Computed values

GGA-PBEsol run on NaBiS2 (I4_1/amd) finished: a-axis length = 5.624 Å, unit-cell parameter c = 11.62 Å, mass density = 5.352 g/cc, average nearest-neighbor distance = 2.801 Å, minimum distance from S to its nearest neighbors = 2.797 Å, longest S bond length in the first coordination shell = 3.012 Å
rSCAN run on Sr3Mg2Ag2As4 (P-3m1) finished: enthalpy of formation = -1.02 eV per atom